DFT results

Crystal	Symmetry	System	Functional	Bandwidth W of the frontier d band [eV]	Dominant hopping parameter t for the frontier d bands [eV]	Dimensionality of the network of ions linked by large transfer integrals	Variation in orbital energy among the frontier d orbitals [eV]
triclinic CuWO4	-	-	DFT-PBEsol	1.50	0.161	2	0.63
BaCuO2	Cmcm	-	DFT-PBEsol	0.95	0.084	2	0.00
KVOF3	Amm2	-	DFT-PBEsol	1.34	0.173	2	0.00
AgF2	Cmce	bands: r2scan	DFT-r2SCAN	1.77	0.210	2	0.00
KMo2N2F5	I4/mmm	-	DFT-PBEsol	1.62	0.189	2	0.00
beta-K2AgF4	-	bands: r2scan	DFT-r2SCAN	0.14	0.013	2	0.00